## otherwise H-passivated Ge(110) surface, reaction SiH3CH3(g) → SiH2CH3* + H* (dissociative adsorption) at two bonded surface atoms (bare Ge and bare Ge), 1.36 nm² cell
RPBE//r2SCAN+rVV10 results
remark: r2SCAN+rVV10 missed its lab check on barriers
surface reaction barrier from the adsorbed reactant, E$_{act}$: 0.85 eV
TS energy vs. separated reactants: 1.03 eV
activation energy of the reverse reaction: 1.76 eV
overall energy barrier (largest rise from any state to a later one): 1.03 eV

## otherwise H-covered Si(110), reaction AsH3(g) → AsH2* + H* (dissociative adsorption; AsH2 goes to the Si atom and H to the Ge atom) at two bonded surface atoms (bare Si and bare Ge), 1.25 nm² cell
RPBE//r2SCAN+rVV10 results
remark: r2SCAN+rVV10 missed its lab check on barriers
surface reaction barrier from the adsorbed reactant, E$_{act}$: 0.54 eV
TS energy vs. separated reactants: 0.41 eV
activation energy of the reverse reaction: 1.72 eV

## (101) surface of α-cristobalite SiO$_{2}$ with a single-silanol density of 4.9 nm⁻², etch step (*O)2TiF2 + HCl(g) → (*O)TiClF2 + *OH (HCl breaking the Ti-O back bond; once the site has reacted with 1 HF; Ti in place of the reacting Si atom; the site also has a dative bond to *OH), 1.63 nm² cell
rev-vdW-DF2//r2SCAN+rVV10 results
remark: r2SCAN+rVV10 missed its lab check on barriers
E(TS) − E(adsorbed reactants): 0.59 eV
E$_{TS}$ (relative to separated reactants): 0.28 eV
reverse barrier from an intermediate: 0.24 eV

## otherwise H-covered Si(001)-2×1, strained by +1.5% in its plane, reaction Cl* + H* → HCl(g) (recombinative desorption) with one atom from each of two neighbouring top atoms that aren't dimerised (SiH-Cl and SiH-H), 2.44 nm² cell
rev-vdW-DF2//r2SCAN+rVV10 results
remark: r2SCAN+rVV10 missed its lab check on barriers; a lower path may exist
activation energy barrier (E$_{a}$): 1.99 eV
backward barrier from the adsorbed products: 1.20 eV

## a-Al$_{2}$O$_{3}$ slab with 7.2 surface OH per nm², reaction SiHCl3 → SiHCl2* + Cl*, 1.11 nm² cell
r2SCAN+rVV10 results
remark: this method missed its lab check on barriers; includes a surface proton's move; one patch of a glass that a learned potential made; other bonds change too; the slab has a lower form
E$_{TS}$ − E$_{IS}$, with the adsorbed state as initial state (IS): 0.19 eV

## amorphous Al2SiO5, reaction Si-O + H2O → Si-OH + H-O of one molecule with one Si-O bond, at one 1.61 Å bond picked for a low product, with the attacked Si bonded to 4 O, and the leaving O to 1 Si and 1 Al at an angle of 113° to the bond
r2SCAN on r2SCAN+rVV10 geometries results
remark: barely checked against measurements; a learned potential made the glass; other bonds change too; probably about 0.2 eV too low, to judge by coupled cluster on molecules; the search is unsure in glasses with a metal; the highest of 2 saddles; includes the molecule's move from another atom, where it may react more easily; a higher saddle may lie on the way
E$_{TS}$ − E(lowest state of the molecule beside the bond): 2.00 eV

## a-Ta$_{2}$O$_{5}$ slab with 4.7 surface OH per nm², reaction HfCp(NMe2)3 → Hf(C5H5)(NMe2)2* + NMe2* (HfCp(NMe2)3 = (cyclopentadienyl)tris(dimethylamido)hafnium), 1.27 nm² cell
HSE06-D3(BJ)//r2SCAN+rVV10 results
remark: r2SCAN+rVV10 missed its lab check on barriers; one patch of a glass that a learned potential made; the slab has a lower form
E$_{TS}$ − E$_{IS}$, with the adsorbed state as initial state (IS): 0.29 eV
apparent activation energy relative to the separated reactants: -1.82 eV

## hydroxylated MgO(111), with 13.1 bridging OH per nm², etch step *Mg + *OH + HCl(g) → *Mg-Cl + H2O(g) (HCl turning OH into H2O), 0.91 nm² cell
RPBE//r2SCAN+rVV10 results
remark: not checked against measurements; a barrierless path may exist; a higher saddle may lie on the way; the saddle covers only a later part of the step; the saddle may be that of another motion
ΔE‡ relative to the initial state of the path: 0.34 eV
E$_{TS}$ (relative to separated reactants): -0.31 eV
overall reaction barrier, taken as the greatest climb from any state to a later one on the energy profile including desorption: 0.40 eV

## H-covered GaN(0001), strained by −1.5% in its plane, reaction H* + H* → H2(g) (recombinative desorption) at two neighbouring top atoms (Ga-H and Ga-H), H on three top atoms in four, 1.02 nm² cell
RPBE//r2SCAN+rVV10 results
remark: r2SCAN+rVV10 missed its lab check on barriers
activation energy barrier (E$_{a}$): 2.38 eV
backward barrier from the adsorbed products: 0.34 eV

## fluorinated monoclinic ZrO2(-111), with 18.0 F per nm², etch step *ZrF5 + HCl(g) → *ZrF5-Cl + H (on 1 O) (HCl splitting its H-Cl bond), 1.33 nm² cell
HSE06-D3(BJ)//r2SCAN+rVV10 results
remark: not checked against measurements; a lower path may exist; a surface atom is also pulled from its site; the surface is metastable, as it has a lower form
E(TS) − E(adsorbed reactants): 1.60 eV
E$_{TS}$ (relative to separated reactants): 1.22 eV
overall energy barrier (largest rise from any state to a later one): 1.60 eV

## bare molybdenum(110), reaction Hf(OtBu)4 → Hf(OtBu)3* + OtBu* (Hf(OtBu)4 = tetrakis(tert-butoxo)hafnium), 1.54 nm² cell
r2SCAN+rVV10 results
remark: this method missed its lab check on barriers
E$_{TS}$ − E$_{IS}$, with the adsorbed state as initial state (IS): 0.44 eV
apparent activation energy relative to the separated reactants: -2.79 eV

## a-HfO$_{2}$ slab with 6.7 surface OH per nm², reaction O-H* + Hf(MeCp)2Me(OMe) → O-Hf(MeCp)2(OMe)* + CH4 (Hf(MeCp)2Me(OMe) = methoxo(methyl)bis(methylcyclopentadienyl)hafnium), 1.19 nm² cell
r2SCAN+rVV10 results
remark: this method missed its lab check on barriers; a lower path may exist; one patch of a glass that a learned potential made
E$_{TS}$ − E$_{IS}$, with the adsorbed state as initial state (IS): 0.93 eV
apparent activation energy relative to the separated reactants: -0.62 eV

## W(110) with 0.9×10¹⁴ cm⁻² F adsorbed on the terrace, etch step *WO2 + *F → WO2F(g) (the W is an adatom, and takes F from the terrace), 1.13 nm² cell
RPBE//r2SCAN+rVV10 results
remark: not checked against measurements; a higher saddle may lie on the way
forward activation energy: 0.96 eV
backward barrier from the adsorbed product state: 1.16 eV

## hydroxylated h-La$_{2}$O$_{3}$(0001) with 10.0 OH nm⁻², reaction O-H* + HfCl4 → O-HfCl3* + HCl, 1.20 nm² cell
r2SCAN+rVV10 results
remark: this method missed its lab check on barriers; a higher saddle may lie on the way; includes a rearrangement of the surface; other bonds change too; the saddle may be that of another motion; the slab has a lower form; the surface has many forms, and lower ones may exist
E$_{TS}$ − E$_{IS}$, with the adsorbed state as initial state (IS): 1.45 eV

## c(4×4)α reconstruction of clean GaAs(001), reaction AsH3(g) → AsH2* + H* (dissociative adsorption; AsH2 goes to the Ga atom and H to the As atom) at the two atoms of one dimer (bare Ga and bare As), the dimer is the middle one of its block, 1.28 nm² cell
rev-vdW-DF2//r2SCAN+rVV10 results
remark: r2SCAN+rVV10 missed its lab check on barriers
surface reaction barrier from the adsorbed reactant, E$_{act}$: 1.15 eV
TS energy vs. separated reactants: 0.66 eV
activation energy of the reverse reaction: 1.15 eV

## amorphous Hf2Si2O5N2, reaction Si-O + H2O → Si-OH + H-O of one molecule with one Si-O bond, at one 1.59 Å bond picked as typical, with the attacked Si bonded to 4 O, and the leaving O to 1 Si and 1 Hf at an angle of 129° to the bond
r2SCAN on r2SCAN+rVV10 geometries results
remark: barely checked against measurements; a learned potential made the glass; other bonds change too; probably about 0.2 eV too low, to judge by coupled cluster on molecules; the search is unsure in glasses with a metal; includes the molecule's move from another atom, where it may react more easily; the attacked bond doesn't fully break
E$_{TS}$ − E(lowest state of the molecule beside the bond): 1.41 eV